Simulation summary

At the r2SCAN level, ScMoN2 in R-3m shows an EFG Vzz (Sc) of 0.53 ×10²¹ V/m², a ηQ(Sc) of 0.26, a magnitude of e²qQ/h at the Sc site of 2.80 MHz, a max. NQR freq. (Sc) of 0.595 MHz, an EFG Vzz (Mo) of -3.69 ×10²¹ V/m² and a ηQ(Mo) of 0.25.